| Crystal | Symmetry | Case | Functional | Remark | Result |
|---|---|---|---|---|---|
| H-covered InN(0001) | - | reaction AlCH3(g) + H* → AlH(CH3)* (insertion in a surface bond) at a surface In atom, H on three top atoms in four, 1.30 nm² cell | transition-state theory on r2SCAN+rVV10 | not checked against measurements; a carrier lies partly on the slab's underside | log10 of the rate constant of crossing the barrier in s⁻¹ (from the adsorbed state, 400 °C) 9.5; log10 of the rate constant of crossing the barrier in s⁻¹ (from the adsorbed state, 550 °C) 10.3; log10 of the rate constant of crossing the barrier in s⁻¹ (from the adsorbed state, 700 °C) 10.8 |
| monoclinic zirconium dioxide | No. 14 | vacancy–Sr defect pair (Vac(O)–Sr(Zr)), charge -1, spin 1/2, on the O site with 3 Zr at a mean 2.09 Å, about C1 symmetry, nucleus: Zr with 6 O at 2.07 to 2.18 Å, with the most spin | DFT-HSE06 | - | net spin on the atom (in its Voronoi cell) 0.294 electrons; net s spin on the atom (in its PAW sphere) 0.028 electrons; net p spin on the atom (in its PAW sphere) 0.008 electrons; net d spin on the atom (in its PAW sphere) 0.110 electrons; net f spin on the atom (in its PAW sphere) 0.001 electrons |
| gaseous BFBr2 | - | name: dibromofluoroborane | binary-encounter-Bethe (BEB) theory on G0W0 levels//ωB97X-D3(BJ) | not checked against measurements | total electron-impact ionization cross section at 100 eV 10.1 Å²; total electron-impact ionization cross section at 200 eV 7.95 Å²; total electron-impact ionization cross section at 500 eV 4.64 Å²; total electron-impact ionization cross section at 1000 eV 2.81 Å² |
| Al(CH3)3 adsorbed on Mo(110) already carrying 4.5 N(CH3)2 adsorbates per square nanometre | - | simulation cell of 1.12 nm² in the surface plane | rev-vdW-DF2 | a rough estimate, and no saddle | energy to press the molecule through the layer, relative to the gas 0.73 eV |
| isolated Nb adatom at the A-type step (square microfacet) of Re(0001) | - | - | transition-state theory on r2SCAN+rVV10 | this method missed its lab check on barriers; the prefactor is assumed, and may be tenfold off | rate per path of descending the step by exchange (25 °C) 150 s⁻¹; rate per path of descending the step by exchange (100 °C) 17000 s⁻¹; rate per path of descending the step by exchange (250 °C) 3.8e+06 s⁻¹; rate per path of descending the step by exchange (400 °C) 7.5e+07 s⁻¹ |
| boron nitride | - | boron recoil atom, hexagonal BN structure, bonded to 3 N, 192-atom cell at 0 K, at r2SCAN+rVV10's lattice, kicked about 3° off [10-10], 59° from pointing at a bonded neighbour, on a line that passes 0.1 Å from the N atom 2.9 Å ahead, one trajectory after a recoil of 67.5 eV | r2SCAN molecular dynamics | - | distance of the struck atom from its site (at 2.28 fs) 0.77 Å; distance of the struck atom from its site (at 3.28 fs) 1.10 Å; distance of the struck atom from its site (at 4.67 fs) 1.54 Å; distance of the struck atom from its site (at 6.87 fs) 2.12 Å; distance of the struck atom from its site (at 10.38 fs) 2.20 Å; distance of the struck atom from its site (at 15.36 fs) 2.10 Å |
| wurtzite aluminum nitride | No. 186 | Ti–C defect pair (Ti(Al)–C(N)), charge state 0 | DFT-r2SCAN | such values missed their lab check, which had only other elements | initial-state Al 2p binding-energy shift from the perfect crystal (mean over 3 atoms 2.4 Å from the defect's centre) -0.32 eV; initial-state Al 2p binding-energy shift from the perfect crystal (mean over 3 atoms 3.9 Å from the defect's centre) 0.11 eV; initial-state Al 2p binding-energy shift from the perfect crystal (one atom 4.0 Å from the defect's centre) 0.00 eV |
| clean α-Al2O3(0001) | - | O atom (bonded to C; one of 3 alike) of intact adsorbed dicobalt hexacarbonyl tert-butylacetylene, coverage 0.73 × 10¹⁴ cm⁻² | r2SCAN ΔSCF on r2SCAN+rVV10 geometries | its lab check passed, but had no case like this; a bond of the surface opens | initial-state part of the O 1s shift (relative to the substrate's own line) 4.25 eV |